Calculated properties

Within r²SCAN, Sc-doped wurtzite AlN with Sc on 50% of cation sites ((0001) film biaxially strained by 0%, one Al$_{24}$Sc$_{24}$N$_{48}$ SQS, P reversal in 48 f.u., lowest path found, path unconstrained) (remark: not checked against measurements) is found to have a barrier height for polarization switching of 42.4 meV per formula unit.
An O atom (bonded to 1 In and 2 Ga; 3.07 Å from the defect) at an O vacancy holding two H (charge 0; as two H on metals; the missing O was bonded to 2 Ga and 1 Zn; nearest metals Ga at 1.7 Å, Ga at 1.9 Å, Zn at 2.0 Å, Zn at 3.8 Å and In at 3.9 Å) in amorphous InGaZnO4 was studied in LAK on r²SCAN geometries (remark: such values missed their lab check; a learned potential made the glass), where its oxygen-17 quadrupolar coupling C_Q equals 5.41 MHz.
A surface Si atom (bonded to 3 Co and 3 Si, and to C of the adsorbate; level with the adsorbate-free surface's top heavy atom) beside intact adsorbed CH2 on uncovered (111) face of CoSi$_2$ with a terminal silicon–cobalt–silicon trilayer (coverage 0.91 × 10¹⁴ cm⁻²) was studied in RPBE ΔSCF on r²SCAN+rVV10 geometries (remark: its lab check passed, but had no case like this), where its Si 2p3/2 core-electron binding energy (CEBE) from E$_F$ on a scale anchored to one measured line equals 98.97 eV and its Si 2p3/2 chemical shift referenced to the substrate's own Si 2p3/2 line equals -0.53 eV.
single tungsten atom on free-standing graphene with a divacancy whose 4 rim atoms alternate N, O, N, ... (adatom at its binding site) was studied in r²SCAN+rVV10, where its q$_{Bader}$(W) equals 1.79 e, its Hirshfeld atomic spin moment, W equals 1.77 μB, its total spin moment M$_{tot}$ equals 2 μB, its shortest tungsten–oxygen distance equals 1.97 Å, its shortest tungsten–nitrogen distance equals 2.02 Å and its shortest tungsten–carbon distance equals 2.18 Å.
polar orthorhombic HfO$_2$ (space group 29) with cation-site Sr at 3.12% and compensating O vacancies on 1.56% of the O sublattice ((001) film, biaxial strain ε = +2%, one quasi-random cation arrangement in a Hf$_{31}$SrO$_{63}$ cell) was studied in r²SCAN+rVV10, where its mean BEC of Sr equals 2.63 e, its mean BEC of Hf equals 5.17 e and its mean BEC of O equals -2.58 e.
C on O's site next to a vacancy of O in monoclinic ZrO2 (P21/c) (charge -1, spin 1/2, on the O site with 4 Zr at a mean 2.21 Å and the O site with 3 Zr at a mean 2.09 Å, about C1 symmetry, nucleus: Zr with 5 O at 2.11 to 2.20 Å and 1 C at 2.12 Å, 4.15 Å from the atom with the most spin) was studied in r²SCAN on HSE06 geometries (remark: not checked against measurements; the sign means little, as η is near 1), where its quadrupole interaction constant eQV_zz/h for zirconium-91 equals 57.5 MHz.
solid C9H27B3N6 (SMILES CN(C)B1N(C)B(N(C)C)N(C)B(N(C)C)N1C) (molecular crystal, space group P$\bar{1}$, Z = 2 in the primitive cell) was studied in rev-vdW-DF2, where its density equals 1.157 g/cm^3.
Hf on Ti's site in rock-salt TiC (Fm-3m) was studied in PBEsol (remark: not checked against measurements), where its change in defect formation energy at -1.5% volumetric strain under hydrostatic deformation equals 130 meV, its change in defect formation energy at +1.5% volumetric strain under hydrostatic deformation equals -125 meV, its E$_f$(ε) − E$_f$(0) for biaxial strain ε = -2% in the (001) plane equals 292 meV, its E$_f$(ε) − E$_f$(0) for biaxial strain ε = +2% in the (001) plane equals -236 meV, its formation energy relative to the unstrained crystal at -1% strain under [100] uniaxial stress equals 57 meV and its formation energy relative to the unstrained crystal at +1% strain under [100] uniaxial stress equals -51 meV.